Calculated properties

Within v2-sregTM, Pd(Ni) in D011 NiAl3 (1 of 8 replaced) is found to have a density of states within about 0.4 eV of the Fermi level of 0.288 states/eV per atom.
TiMo2TaS8 [P-6m2] was studied in rVV10, where its bulk modulus equals 55 GPa.
the HfFeRhAl (110) surface [F-43m] (d_slab = 8.6 Å) was studied in PBEsol, where its work function equals 4.45 eV.
Within LDA, the (001) surface of CrAl12 [Im-3] (3.7 Å film) is found to have a density of states within about 0.2 eV of the Fermi level of 0.659 states/eV per atom, a spin polarisation near the Fermi level of -27.36 % and a largest spin moment on one atom of 2.735 μB.
Within r²SCAN+SOC, Ga(Ge) (5-fold site) in CaZn4Ge3 [P4/mmm] (1 of 12 replaced) is found to have a substitution energy of -0.30 eV.
Within PBEsol, V(Co)^{×} (14-fold site) in TiFe2Co5 [I4/mmm] (32-atom simulation cell) is found to have a density of states within about 0.4 eV of the Fermi level of 0.966 states/eV per atom, a spin polarisation near the Fermi level of -55.62 %, a net spin moment of the cell of 42.63 μB and a largest spin moment on one atom of 2.695 μB.
Tl substituting for Ga in VGa2Al8 [P-1] (1 in 6) was studied in PET-OMat-S (machine-learned potential), where its substitution energy equals 1.21 eV.
The (010) surface of Pb3SnSe2Te2 [Cm] (8.8 Å film) was studied in PBEsol, where its electron affinity equals 3.89 eV.
Fe2Ni3Cu [P4/mmm] was studied in EAM (force field), where its volume equals 11.4 Å³ per atom.
Within r2SCAN, a neutral Sb vacancy (next to 2 Al and 2 In) in InAl3AsSb3 [Pm] (32-atom cell) is found to have a mean outward shift of the defect site's first shell of neighbours of -0.315 Å and a largest shift of a host atom of 0.703 Å.
Within PBEsol+D3(BJ), Sr2BiSbO6 [R3] is found to have an energy of formation of -2.19 eV per atom.
Sc2Se3 [P-3m1] was studied in PET-OMAD-S+D3(BJ) (machine-learned potential), where its energy of formation equals -1.67 eV per atom.
Within PBEsol, the NiAuIn2 (11-20) surface [P-3m1] (d_slab = 8.3 Å) is found to have a work function of 4.32 eV.
NiSbTe [P213] was studied in MS-PBEl, where its theoretical band gap equals 0.00 eV.
Within r²SCAN+D3(BJ)-ATM, Sn(P) (next to 4 Al) in In2Al3P3As2 [Cm] (11.1% Sn-doped) is found to have a net spin moment of the cell of 1 μB and a largest spin moment on one atom of 0.172 μB.
Within PBEsol, MnFe5GeGa [Amm2] is found to have a density of 8.653 g/cm³, a mean distance to the nearest neighbour of 2.462 Å, a lattice constant a of 4.095 Å, a lattice constant b of 5.079 Å, a lattice constant c of 8.794 Å and a mean distance from Mn to its 12 nearest neighbours of 2.523 Å.